{"compound": "zeta-FeZn13", "system": "(001)-oriented surface, terminated by half a plane of Zn, with Zn and 2 Zn beneath", "method": "r²SCAN", "magnetic moment within the atomic spheres of the uppermost Fe atoms [μ_B]": 2.48}